DFT results

[DFT (r2SCAN)] (111) Cu2GaS3 surface (Fdd2) (remark: on the CuS side of (111), with the saddle 0.26 eV below the gas): energy barrier for dissociating gaseous H2O on the surface (r²SCAN) = 0.00 eV
[DFT (r2SCAN)] (0001) TaNb2AuC2S surface (R3m) (remark: on the Au side of (0001), next to Au): energy barrier for dissociating gaseous H2O on the surface (r²SCAN) = 1.42 eV, kinetic barrier to dissociation of surface-bound H2O with the r2SCAN meta-GGA = 1.68 eV, transition-state (TS) energy for H2O splitting at the r2SCAN level = 1.42 eV, E_FS(H2O dissociation, adjacent fragments, r²SCAN) = 0.95 eV
[DFT (r2SCAN)] (010) Zn8FeGa3O9N3 surface (P1) (remark: on the ZnO side of (010), with the saddle 1.19 eV below the gas): energy barrier for dissociating gaseous H2O on the surface (r²SCAN) = 0.00 eV
[the study of a molecule's splitting in DFT (r2SCAN, on a path from the gas that only a learned potential relaxed)] (1-10) Cr3O5 surface (Cmcm) (remark: on (1−10)): energy barrier for dissociating gaseous H2O on the surface (r²SCAN) = 0.00 eV
[DFT (r2SCAN)] (0001) Zr6Pb4C3 surface (R-3m) (remark: on (0001), next to Pb): energy barrier for dissociating gaseous H2O on the surface (r²SCAN) = 1.57 eV, kinetic barrier to dissociation of surface-bound H2O with the r2SCAN meta-GGA = 1.67 eV, transition-state (TS) energy for H2O splitting at the r2SCAN level = 1.57 eV, E_FS(H2O dissociation, adjacent fragments, r²SCAN) = 1.22 eV
[DFT (r2SCAN)] (010) TaNbBC surface (Cmcm) (remark: on the Nb side of (010), with the saddle 0.84 eV below the gas): energy barrier for dissociating gaseous H2O on the surface (r²SCAN) = 0.00 eV
[DFT (r2SCAN)] (001) NbRh4Ge surface (P4/mmm) (remark: on the second side of (001), O next to Ge, H to Rh): energy barrier for dissociating gaseous H2O on the surface (r²SCAN) = 0.58 eV, kinetic barrier to dissociation of surface-bound H2O with the r2SCAN meta-GGA = 0.79 eV, transition-state (TS) energy for H2O splitting at the r2SCAN level = 0.58 eV, E_FS(H2O dissociation, adjacent fragments, r²SCAN) = -0.36 eV
[DFT (r2SCAN)] L12 Ni3Ge (Pm-3m), (100) surface (remark: on the Ni side of (100), with the saddle 0.24 eV below the gas): energy barrier for dissociating gaseous H2O on the surface (r²SCAN) = 0.00 eV
[DFT (r2SCAN)] (001) Ni7Ge3 surface (C2/c) (remark: on (001), next to Ni): energy barrier for dissociating gaseous H2O on the surface (r²SCAN) = 0.72 eV, kinetic barrier to dissociation of surface-bound H2O with the r2SCAN meta-GGA = 1.23 eV, transition-state (TS) energy for H2O splitting at the r2SCAN level = 0.72 eV
[the study of a molecule's splitting in DFT (r2SCAN, on a path from the gas that only a learned potential relaxed)] (0001) Ca2LaBi2OSe5 surface (P3m1) (remark: on the O side of (0001)): energy barrier for dissociating gaseous H2O on the surface (r²SCAN) = 0.00 eV
[DFT (r2SCAN)] (0001) Ti2NbAu2B4 surface (P-3m1) (remark: on (0001), next to Au): energy barrier for dissociating gaseous H2O on the surface (r²SCAN) = 1.39 eV, kinetic barrier to dissociation of surface-bound H2O with the r2SCAN meta-GGA = 1.66 eV, transition-state (TS) energy for H2O splitting at the r2SCAN level = 1.39 eV
[DFT (r2SCAN)] (001) Y3Ni8Ge8 surface (I4/mmm) (remark: on (001), O next to Ge, H to Ni): energy barrier for dissociating gaseous H2O on the surface (r²SCAN) = 0.86 eV, kinetic barrier to dissociation of surface-bound H2O with the r2SCAN meta-GGA = 1.01 eV, transition-state (TS) energy for H2O splitting at the r2SCAN level = 0.86 eV, E_FS(H2O dissociation, adjacent fragments, r²SCAN) = 0.05 eV
[DFT (r2SCAN)] (10-10) Nb2GaC MAX phase surface (P63/mmc) (remark: on (10−10), with the saddle 0.31 eV below the gas): energy barrier for dissociating gaseous H2O on the surface (r²SCAN) = 0.00 eV
[DFT (r2SCAN)] NiCu31Ge4 (Pm), (001) surface (remark: on the NiCuGe side of (001), next to Cu and Ni): energy barrier for dissociating gaseous H2O on the surface (r²SCAN) = 0.06 eV, kinetic barrier to dissociation of surface-bound H2O with the r2SCAN meta-GGA = 0.66 eV, transition-state (TS) energy for H2O splitting at the r2SCAN level = 0.06 eV, E_FS(H2O dissociation, adjacent fragments, r²SCAN) = -1.12 eV